low-density non-crystalline InGaZnO4 (mass density 5.53 g/cm³), O atom (bonded to 3 In and 1 Zn; 3.64 Å from the defect) at an O vacancy holding one H (charge +1; as H on metal; the missing O was bonded to 3 In and 1 Zn; nearest metals In at 1.8 Å, In at 2.5 Å, In at 2.8 Å, In at 2.9 Å and Zn at 3.0 Å)
functional: r2SCAN meta-GGA
remark: not checked against measurements; a learned potential made the glass; without the cell's charged background, about 0.2 eV higher per unit of positive charge; with the core hole its sign may differ
initial-state contribution to the O 1s binding energy shift from the average over O atoms in the defect-free film: 0.27 eV
O 1s BE shift (initial state only, same atom, defective minus pristine): 0.02 eV